amorphous phase of In-Ga-Zn-O with 1:4:1 cation stoichiometry, O atom (of a hydroxyl; neighbours Ga at 1.83 Å (which has 4 O), Zn at 2.01 Å (5 O); H at 1.008 Å; 1.01 Å from the defect) at interstitial H (charge +1; as a hydroxyl; nearest metals Ga at 2.3 Å, Ga at 2.4 Å, Zn at 2.5 Å, Zn at 2.6 Å and Ga at 3.1 Å) by HSE06 on r2SCAN geometries (remark: such values missed their lab check; a learned potential made the glass) => ¹⁷O QCC (C_Q) 5.60 MHz, electric field gradient asymmetry parameter 0.44
Ga<sub>2</sub>O<sub>3</sub> (amorphous), O atom (bonded to 3 Ga; 3.06 Å from the defect) (the higher in coupling of 2 such) at an O vacancy with one H 3.0 Å away (charge -1; as H on metal; the missing O was bonded to 3 Ga; the metals nearest to the vacant site are Ga at 1.5 Å, Ga at 1.8 Å, Ga at 2.3 Å, Ga at 3.2 Å and Ga at 3.5 Å) by r²SCAN (remark: such values missed their lab check; a learned potential made the glass; metals trap two of the electrons) => ¹⁷O QCC (C_Q) 4.99 MHz, electric field gradient asymmetry parameter 0.38
amorphous phase of In-Ga-Zn-O with 10:1:1 cation stoichiometry, O atom (bonded to 3 In; 2.62 Å from the defect) at interstitial H (charge -1; as H on metal; nearest metals In at 1.7 Å, In at 2.0 Å, In at 3.1 Å, In at 3.5 Å and Ga at 3.7 Å) by r²SCAN (remark: such values missed their lab check; a learned potential made the glass; usually not the lowest form at this charge) => ¹⁷O QCC (C_Q) 3.38 MHz, electric field gradient asymmetry parameter 0.34
amorphous In-Zn oxide (In:Zn = 1:5), O atom (bonded to 1 In and 3 Zn; 2.67 Å from the defect) at interstitial H (charge -1; as H on metal; nearest metals Zn at 1.6 Å, Zn at 1.7 Å, Zn at 2.4 Å, Zn at 2.5 Å and In at 3.1 Å) by r²SCAN (remark: such values missed their lab check; a learned potential made the glass; usually not the lowest form at this charge) => ¹⁷O QCC (C_Q) 2.85 MHz, electric field gradient asymmetry parameter 0.09
In-Zn-O in the amorphous phase (In:Zn at. ratio 2:1), O atom (of a hydroxyl; neighbours Zn at 1.98 Å (which has 5 O), Zn at 2.19 Å (5 O), In at 2.28 Å (4 O); H at 0.976 Å; 0.98 Å from the defect) at interstitial H (charge -1; as a hydroxyl; nearest metals Zn at 2.5 Å, Zn at 2.7 Å, In at 2.7 Å, In at 3.0 Å and In at 3.0 Å) by HSE06 on r2SCAN geometries (remark: such values missed their lab check; a learned potential made the glass; the structure isn't a minimum in HSE06; it may ionize in a larger cell; metals trap two of the electrons, and in HSE06 such forms are almost never as stable as charge +1; includes a lasting rearrangement of the glass) => ¹⁷O QCC (C_Q) -5.81 MHz, electric field gradient asymmetry parameter 0.25
amorphous Ga-Zn oxide (Ga:Zn = 2:1), O atom (bonded to 1 Ga and 3 Zn; 2.31 Å from the defect) at an O vacancy (charge +2; the missing O was bonded to 2 Ga and 1 Zn; nearest metals Ga at 2.1 Å, Zn at 2.1 Å, Ga at 2.5 Å, Zn at 2.8 Å and Ga at 3.1 Å) by r²SCAN (remark: such values missed their lab check; a learned potential made the glass; includes a lasting rearrangement of the glass) => ¹⁷O QCC (C_Q) 3.94 MHz, electric field gradient asymmetry parameter 0.33
amorphous Ga-Zn oxide (Ga:Zn = 1:1), O atom (bonded to 1 Ga and 2 Zn at 1.83 to 1.93 Å), defect-free, quenched sample 7 by LAK on r2SCAN geometries (remark: such values missed their lab check; a learned potential made the glass) => ¹⁷O QCC (C_Q) 5.60 MHz
In-Ga-O in the amorphous phase (In:Ga at. ratio 1:1), O atom (bonded to 1 In and 2 Ga; 2.49 Å from the defect) at an O vacancy holding one H (charge -1; as H on metal; the missing O was bonded to 1 In and 3 Ga; nearest metals In at 1.5 Å, Ga at 1.7 Å, Ga at 2.1 Å, Ga at 2.7 Å and Ga at 3.0 Å) by r²SCAN (remark: such values missed their lab check; a learned potential made the glass; metals trap two of the electrons, and in HSE06 such forms are almost never as stable as charge +1; includes a lasting rearrangement of the glass) => ¹⁷O QCC (C_Q) 6.44 MHz, electric field gradient asymmetry parameter 0.55
a-InGaZnO<sub>4</sub> obtained at a quenching rate of 3 K ps⁻¹, O atom (bonded to 1 In and 3 Zn; 3.78 Å from the defect) at interstitial H (charge -1; as a hydroxyl; nearest metals Ga at 2.3 Å, Zn at 2.4 Å, Zn at 2.5 Å, Zn at 2.6 Å and In at 2.6 Å) by LAK on r2SCAN geometries (remark: such values missed their lab check; a learned potential made the glass; it may ionize in a larger cell; metals trap two of the electrons, and in HSE06 such forms are almost never as stable as charge +1) => ¹⁷O QCC (C_Q) 2.17 MHz
In-Ga-O in the amorphous phase (In:Ga at. ratio 3:1), O atom (bonded to 4 In at 2.19 to 2.36 Å), pristine structure from quench run 6 by LAK on r2SCAN geometries (remark: such values missed their lab check; a learned potential made the glass) => ¹⁷O QCC (C_Q) -2.53 MHz
amorphous phase of In-Ga-Zn-O with 3:1:1 cation stoichiometry, O atom (bonded to 2 In and 1 Ga at 1.94 to 2.09 Å), pristine structure from quench run 8 by r2SCAN with semicore states (remark: such values missed their lab check; a learned potential made the glass) => ¹⁷O QCC (C_Q) 3.78 MHz
amorphous phase of In-Ga-Zn-O with 1:2:1 cation stoichiometry, O atom (bonded to 1 In and 2 Ga at 1.83 to 2.28 Å), pristine structure from quench run 8 by LAK on r2SCAN geometries (remark: such values missed their lab check; a learned potential made the glass) => ¹⁷O QCC (C_Q) 4.26 MHz
amorphous In-Ga oxide (In:Ga = 2:1), O atom (bonded to 3 In and 1 Ga; 2.93 Å from the defect) at interstitial H (charge -1; as a hydroxyl; nearest metals In at 2.5 Å, In at 2.6 Å, In at 2.7 Å, Ga at 2.8 Å and Ga at 3.1 Å) by r²SCAN (remark: such values missed their lab check; a learned potential made the glass; metals trap two of the electrons, and in HSE06 such forms are almost never as stable as charge +1; includes a lasting rearrangement of the glass) => ¹⁷O QCC (C_Q) 2.59 MHz, electric field gradient asymmetry parameter 0.82
amorphous phase of In-Ga-Zn-O with 2:1:2 cation stoichiometry, O atom (bonded to 2 In and 2 Ga; 3.25 Å from the defect) at an O vacancy with one H 2.3 Å away (charge -1; as H on metal; the missing O was bonded to 2 In and 1 Zn; the metals nearest to the vacant site are In at 1.6 Å, In at 1.8 Å, Zn at 2.3 Å, Zn at 2.8 Å and Zn at 3.3 Å) by HSE06 on r2SCAN geometries (remark: such values missed their lab check; a learned potential made the glass; metals trap two of the electrons, and in HSE06 such forms are almost never as stable as charge +1) => ¹⁷O QCC (C_Q) 2.21 MHz
amorphous In-Ga-Zn oxide (In:Ga:Zn = 3:2:1), O atom (bonded to 1 In and 2 Ga; to 2 In and 1 Ga without the defect; 2.46 Å from the defect) at an O vacancy holding two H (charge 0; as two H on metals; the missing O was bonded to 2 In and 2 Ga; nearest metals Ga at 1.6 Å, Ga at 1.9 Å, In at 2.9 Å, In at 3.4 Å and In at 3.5 Å) by LAK on r2SCAN geometries (remark: such values missed their lab check; a learned potential made the glass; includes a lasting rearrangement of the glass) => ¹⁷O QCC (C_Q) 4.42 MHz
amorphous In-Ga-Zn oxide (In:Ga:Zn = 2:3:1), O atom (bonded to 1 Ga and 3 Zn; 3.09 Å from the defect) at an O vacancy (charge 0; the missing O was bonded to 1 In and 2 Ga; nearest metals In at 1.3 Å, Ga at 1.8 Å, Ga at 2.4 Å, In at 3.3 Å and Zn at 3.5 Å) by r²SCAN (remark: such values missed their lab check; a learned potential made the glass) => ¹⁷O QCC (C_Q) 3.24 MHz, electric field gradient asymmetry parameter 0.42
amorphous phase of In-Ga-Zn-O with 1:1:2 cation stoichiometry, O atom (bonded to 2 In and 2 Zn; 2.52 Å from the defect) at interstitial H (charge -1; as H on metal; nearest metals Zn at 1.8 Å, Zn at 1.8 Å, Zn at 2.5 Å, Zn at 2.7 Å and In at 3.0 Å) by LAK on r2SCAN geometries (remark: such values missed their lab check; a learned potential made the glass; usually not the lowest form at this charge) => ¹⁷O QCC (C_Q) 1.52 MHz
In-Zn-O in the amorphous phase (In:Zn at. ratio 1:3), O atom (bonded to 1 In and 3 Zn; 3.12 Å from the defect) at interstitial H (charge -1; as H on metal; nearest metals Zn at 1.6 Å, In at 1.9 Å, Zn at 2.4 Å, Zn at 3.1 Å and Zn at 3.4 Å) by LAK on r2SCAN geometries (remark: such values missed their lab check; a learned potential made the glass; usually not the lowest form at this charge) => ¹⁷O QCC (C_Q) -3.60 MHz
In-Zn-O in the amorphous phase (In:Zn at. ratio 5:1), O atom (bonded to 3 In and 1 Zn; 2.63 Å from the defect) at an O vacancy with one H 3.4 Å away (charge -1; as H on metal; the missing O was bonded to 3 In and 1 Zn; the metals nearest to the vacant site are In at 1.7 Å, In at 2.0 Å, In at 2.4 Å, In at 2.5 Å and Zn at 3.7 Å) by LAK on r2SCAN geometries (remark: such values missed their lab check; a learned potential made the glass; the structure isn't a minimum in HSE06; it may ionize in a larger cell; metals trap two of the electrons, and in HSE06 such forms are almost never as stable as charge +1) => ¹⁷O QCC (C_Q) 2.70 MHz
Ga-Zn-O in the amorphous phase (Ga:Zn at. ratio 5:1), O atom (bonded to 2 Ga at 1.83 to 1.84 Å), pristine structure from quench run 3 by r2SCAN with semicore states (remark: such values missed their lab check; a learned potential made the glass) => ¹⁷O QCC (C_Q) 4.35 MHz
amorphous Ga-Zn oxide (Ga:Zn = 1:5), O atom (bonded to 4 Zn; 3.30 Å from the defect) at an O vacancy (charge 0; the missing O was bonded to 1 Ga and 2 Zn; nearest metals Zn at 1.6 Å, Zn at 1.6 Å, Ga at 2.4 Å, Zn at 2.7 Å and Zn at 2.8 Å) by r²SCAN (remark: such values missed their lab check; a learned potential made the glass) => ¹⁷O QCC (C_Q) 2.41 MHz, electric field gradient asymmetry parameter 0.58
amorphous In-Ga-Zn oxide (In:Ga:Zn = 3:1:2), O atom (bonded to 2 In and 2 Zn; 2.67 Å from the defect) at an O vacancy (charge 0; the missing O was bonded to 3 In and 1 Ga; nearest metals In at 1.9 Å, In at 2.1 Å, In at 2.3 Å, Ga at 2.9 Å and Zn at 3.3 Å) by LAK on r2SCAN geometries (remark: such values missed their lab check; a learned potential made the glass) => ¹⁷O QCC (C_Q) 2.17 MHz
In-Ga-O in the amorphous phase (In:Ga at. ratio 1:2), O atom (bonded to 2 In and 2 Ga at 1.95 to 2.25 Å), pristine structure from quench run 6 by r2SCAN with semicore states (remark: such values missed their lab check; a learned potential made the glass) => ¹⁷O QCC (C_Q) 2.63 MHz
In-Ga-O in the amorphous phase (In:Ga at. ratio 1:5), O atom (bonded to 2 In and 1 Ga; 2.54 Å from the defect) at an O vacancy (charge +2; the missing O was bonded to 1 In and 2 Ga; nearest metals Ga at 1.7 Å, Ga at 2.3 Å, In at 2.5 Å, Ga at 3.0 Å and Ga at 3.2 Å) by r²SCAN (remark: such values missed their lab check; a learned potential made the glass) => ¹⁷O QCC (C_Q) 4.51 MHz, electric field gradient asymmetry parameter 0.67